{"compound": "antipolar o-HfO2 (Pbca) containing 6.25% Gd and 3.12% Si on a cation basis plus compensating V_O on 1.56% of the O sublattice", "system": "cell and ions relaxed to zero stress, single Hf29Gd2SiO63 SQS cell", "method": "HSE06 on r2SCAN+rVV10 geometries", "remark": "not checked against measurements; 4f levels left out", "calculated E_gap (counting any defect levels) [eV]": 5.88}
{"compound": "perovskite SrTiO3 with 7 Zr for Ti in 8 formula units", "system": "one quasi-random cell, stress-free, space group P-1", "method": "PBEsol", "remark": "not checked against measurements", "calculated E_gap [eV]": 3.05}
{"compound": "Pca2₁ ZrO2 with 12.5% Ta on cation sites and 6.25% N on anion sites", "system": "zero stress, single Zr28Ta4O60N4 SQS, homogeneous polarization switching via Pbcm, O ions crossing the cation planes", "method": "HSE06 on r2SCAN+rVV10 geometries", "calculated E_gap (at the transition state) [eV]": 4.46}
{"compound": "polar o-ZrO2 with 6.25% of the cations replaced by In and 1.56% of the O sites left vacant as compensation", "system": "cell and ions relaxed to zero stress, single Zr30In2O63 SQS cell", "method": "HSE06", "remark": "not checked against measurements", "calculated E_gap (counting any defect levels) [eV]": 5.03}